Within r2SCAN+rVV10, Fe₂(S₂)(SO₄)₂·22H₂O (space group P1̄, No. 2) is found to have a volume of 9 Å³/atom.